| Compound | Space group | Functional | Result |
|---|---|---|---|
| WCr2F8 | P-1 | r²SCAN+U | electrons per atom (filled shells, Cr 3d) 4.3; band centre from the valence band top (filled shells, Cr 3d) -1.53 eV; electrons per atom (filled shells, W 5d) 3.3; band centre from the valence band top (filled shells, W 5d) -5.03 eV; electrons per atom (filled shells, F 2p) 5.6; band centre from the valence band top (filled shells, F 2p) -6.07 eV |
| Sn4Cu3RhSr2 | P-4m2 | r2SCAN meta-GGA | electrons per atom (filled shells, Sn 5p) 3.2; band centre from the Fermi level (filled shells, Sn 5p) -2.77 eV |
| C14H32Gd2O28 | P-1 | r²SCAN+rVV10 | electrons per atom (filled shells, Gd 5d) 1.1; band centre from the valence band top (filled shells, Gd 5d) -3.57 eV; electrons per atom (filled shells, Gd 4f) 7.0; band centre from the valence band top (filled shells, Gd 4f) -2.14 eV; electrons per atom (filled shells, H 1s) 0.4; band centre from the valence band top (filled shells, H 1s) -5.93 eV |
| C10H11N3OS | P-1 | r²SCAN+rVV10 | electrons per atom (filled shells, C 2p) 2.7; band centre from the valence band top (filled shells, C 2p) -4.85 eV; electrons per atom (filled shells, H 1s) 0.7; band centre from the valence band top (filled shells, H 1s) -5.07 eV; electrons per atom (filled shells, O 2p) 3.9; band centre from the valence band top (filled shells, O 2p) -5.68 eV |
| SrLi2KH5 | P4/mmm | r2SCAN meta-GGA | electrons per atom (filled shells, K 3p) 6.0; band centre from the valence band top (filled shells, K 3p) -13.92 eV; electrons per atom (filled shells, H 1s) 1.6; band centre from the valence band top (filled shells, H 1s) -2.30 eV |
| VHgAgO4 | C2 | r2SCAN meta-GGA | electrons per atom (filled shells, O 2p) 4.9; band centre from the valence band top (filled shells, O 2p) -3.19 eV |
| KSbIF3 | P-1 | r2SCAN meta-GGA | electrons per atom (filled shells, I 5p) 5.5; band centre from the valence band top (filled shells, I 5p) -0.87 eV; electrons per atom (filled shells, F 2p) 5.6; band centre from the valence band top (filled shells, F 2p) -4.60 eV |
| ZnRhAcCa | Amm2 | r2SCAN meta-GGA | electrons per atom (filled shells, Ac 6d) 2.5; band centre from the Fermi level (filled shells, Ac 6d) -2.03 eV; electrons per atom (filled shells, Ac 5f) 0.4; band centre from the Fermi level (filled shells, Ac 5f) -1.72 eV; electrons per atom (filled shells, Rh 4d) 8.6; band centre from the Fermi level (filled shells, Rh 4d) -2.13 eV |
| RaNi3V2O10H2 | R-3m | r²SCAN+U | electrons per atom (filled shells, Ni 3d) 8.2; band centre from the valence band top (filled shells, Ni 3d) -2.65 eV; electrons per atom (filled shells, V 3d) 2.9; band centre from the valence band top (filled shells, V 3d) -3.78 eV; electrons per atom (filled shells, O 2p) 5.0; band centre from the valence band top (filled shells, O 2p) -3.12 eV |
| C10H12I8N2Te | C2/c | r²SCAN+rVV10 | electrons per atom (filled shells, Te 5s) 2.0; band centre from the valence band top (filled shells, Te 5s) -11.56 eV; electrons per atom (filled shells, Te 5p) 3.1; band centre from the valence band top (filled shells, Te 5p) -4.20 eV; electrons per atom (filled shells, I 5p) 5.2; band centre from the valence band top (filled shells, I 5p) -1.42 eV |
| Pu3TlK4O12 | I4/m | r²SCAN+U | electrons per atom (filled shells, Pu 6d) 1.6; band centre from the valence band top (filled shells, Pu 6d) -3.73 eV; electrons per atom (filled shells, Pu 5f) 4.8; band centre from the valence band top (filled shells, Pu 5f) -2.33 eV; electrons per atom (filled shells, O 2p) 4.5; band centre from the valence band top (filled shells, O 2p) -2.75 eV |
| C12H14Cl2N2OS | P-1 | r²SCAN+rVV10 | electrons per atom (filled shells, N 2p) 3.6; band centre from the valence band top (filled shells, N 2p) -6.39 eV; electrons per atom (filled shells, S 3p) 4.4; band centre from the valence band top (filled shells, S 3p) -1.32 eV; electrons per atom (filled shells, Cl 3p) 5.1; band centre from the valence band top (filled shells, Cl 3p) -3.39 eV |
| Rb4GeSiS6 | Cm | r²SCAN+rVV10 | electrons per atom (filled shells, Rb 4p) 6.0; band centre from the valence band top (filled shells, Rb 4p) -9.91 eV; electrons per atom (filled shells, Ge 4s) 1.2; band centre from the valence band top (filled shells, Ge 4s) -9.65 eV; electrons per atom (filled shells, Ge 4p) 2.2; electrons per atom (filled shells, Si 3p) 2.2 |
| SnNi9Ti2 | P4/mmm | r2SCAN meta-GGA | electrons per atom (filled shells, Sn 5p) 3.0; band centre from the Fermi level (filled shells, Sn 5p) -4.77 eV |
| PdCdCuO4 | Imma | r²SCAN+U | electrons per atom (filled shells, Cu 3d) 9.2; band centre from the valence band top (filled shells, Cu 3d) -3.36 eV; electrons per atom (filled shells, Cd 4d) 9.9; band centre from the valence band top (filled shells, Cd 4d) -7.25 eV; electrons per atom (filled shells, Pd 4d) 7.9; band centre from the valence band top (filled shells, Pd 4d) -3.90 eV |
| Tl4Ba3Sb4 | Immm | r²SCAN+rVV10 | electrons per atom (filled shells, Ba 5p) 6.0; band centre from the Fermi level (filled shells, Ba 5p) -14.03 eV; electrons per atom (filled shells, Tl 6s) 1.7; band centre from the Fermi level (filled shells, Tl 6s) -5.92 eV; electrons per atom (filled shells, Tl 6p) 1.7; electrons per atom (filled shells, Sb 5s) 1.7 |